At the HSE06 (relaxed in HSE06) level, interstitial hydrogen in amorphous tin zinc oxide (Sn:Zn = 1:1) (site-averaged) (remark: a learned potential made the glass; probably too shallow; leaves out levels buried in the valence band, so may be too shallow) shows a filled Kohn-Sham level of H relative to the conduction band minimum (charge -1) of -1.91 eV.

According to HISS, interstitial H in amorphous In-Si oxide (In:Si = 14:1) (mean over sites) (remark: a learned potential made the glass; leaves out levels buried in the valence band, so may be too shallow) has a filled Kohn-Sham level of H relative to the conduction band minimum (charge -1) of -2.28 eV.

At the r2SCAN level, interstitial hydrogen in amorphous indium yttrium oxide (In:Y = 5:1) (site-averaged) (remark: a learned potential made the glass; probably too shallow; leaves out levels buried in the valence band, so may be too shallow) shows a filled Kohn-Sham level of H relative to the conduction band minimum (charge -1) of -1.14 eV.